Crystal, Space group, Theory, Average volume per atom [Å^3/atom]
ordered Sn₀.₃₇₅Ge₀.₆₂₅, "Pm, monoclinic", DFT (r2SCAN), 27
GeTiO3, Pm-3m, SCAN, 11